{"compound": "CsRb", "space_group": "P4/mmm", "system": "+1% biaxial strain in the (100) plane", "method": "DFT (r2SCAN)", "calculated E_gap [eV]": 0.00}
{"compound": "SnSrTi2O6", "space_group": "No. 123", "method": "DFT (PBEsol)", "calculated E_gap [eV]": 0.93}